Computed values

O vacancy with added SH near the interface of amorphous Al2O3 on amorphous InGaZnO4, depth in a-Al2O3 = 0.6 Å, relative to interface 1 by HISS (remark: one site in one model; shallow levels aren't counted; the passivant doesn't stay bonded at the defect; the defect moves or rebonds away from this site; includes a wider rearrangement of the stack; a more oxidized form may be more stable; its depth differs with its charge) → stable charge with the Fermi level at the VBM of amorphous InGaZnO4 5 e